Calculated properties

Crystal; Space group; System; Functional; Remark; Result
PtSeTe; C2/m, no. 12; neutral hydrogen interstitial defect, 36-atom cell; vdW-DF-C09; -; density of electronic states g(E) within roughly 0.4 eV on either side of the Fermi level 0.352 states/eV per atom
L21 Co2MnSi; -; silicon-site gold, 1 in 8; r²SCAN; -; "unit-cell parameter a 5.634 angstrom; average of the 8 shortest interatomic distances from the doping site 2.520 angstrom; relative change in mean atomic volume 2.667 %"
NpCo2Si2; I4/mmm; As substituting for Si, 1 in 10; rVV10; not the ground state; "density of electronic states g(E) within roughly 0.4 eV on either side of the Fermi level 1.411 states/eV per atom; spin polarization near the Fermi level 54.49 %; total spin moment per cell 20.02 μB; largest atomic spin magnetic moment 3.312 μB"
Au2Ga2Sb; P6_3/mmc, no. 194; (0001) surface, 19.2 Å film; PET-OMat-S (machine-learned potential); -; specific surface energy 0.5 J/m2
Bi2Li4Sr; R-3m, no. 166; -; r²SCAN; -; effective mass of electrons 0.35 m₀
cubic Br6Cs2Hf; -; (111) surface, 6.2 Å film; GGA-PBEsol; -; conduction band minimum below the vacuum level 2.9 eV
CrZnZr2; P4/mmm, no. 123; -; GGA-PBEsol; without LO-TO splitting; top zone-centre optical mode 226 cm-1
MgO5ScTa; Amm2, no. 38; oxygen-site fluorine (site 2 of 6), 1 in 30; HSE; -; "calculated widest band gap in the vicinity of the Fermi level 4.524 eV; calculated energy separation between the highest filled and lowest empty states 0.824 eV; total spin moment per cell 1 μB; largest atomic spin magnetic moment 0.327 μB"